* BaMn2Sb2 [I4/mmm]: r2SCAN+rVV10 effective mass of electrons 0.35 m₀
* TlSbO3 [Fd-3m]: DFT-r2SCAN effective mass of electrons 0.27 m₀
* AlCrO$_3$ [R$\bar{3}$]: r2SCAN+rVV10 effective mass of electrons 6.04 m₀
* OSr [Pm$\bar{3}$m]: DFT-r2SCAN effective mass of electrons 0.59 m₀ [experiment: OSr (Fm-3m): electron mass = 0.77 m_e (polaron, Hall mobility)]
* PdS$_4$Zr$_2$ [Pm]: DFT-r2SCAN effective mass of electrons 0.53 m₀
* Ba$_8$HfO$_{24}$Sn$_7$ [P4/mmm]: DFT-r2SCAN effective mass of electrons 0.24 m₀
* BaO$_2$Zn [Cmcm]: DFT-r2SCAN effective mass of electrons 0.45 m₀
* inverse spinel O$_4$SnZn$_2$ [Imma]: DFT-r2SCAN effective mass of electrons 0.25 m₀ [experiment: O4SnZn2 (Fd-3m): electron mass = 0.23 m_e]
* NaInSeS [R3m]: DFT-r2SCAN effective mass of electrons 0.40 m₀
* LN-type O$_3$SnZn: DFT-r2SCAN effective mass of electrons 0.23 m₀
* Cs2HfI6 [P-3m1]: r2SCAN+rVV10 effective mass of electrons 1.92 m₀
* I$_2$TeZn$_2$ [I$\bar{4}$m2]: r2SCAN+rVV10 effective mass of electrons 0.22 m₀
* MnAlSi [Fdd2]: r2SCAN+rVV10 effective mass of electrons 1.10 m₀
* S$_4$TaTl$_3$ [I$\bar{4}$3m]: DFT-r2SCAN effective mass of electrons 1.22 m₀
* Br$_2$IRbSn [P4/mbm]: r2SCAN+rVV10 effective mass of electrons 0.13 m₀
* K2Mg3SiP4 [C222]: DFT-r2SCAN effective mass of electrons 0.56 m₀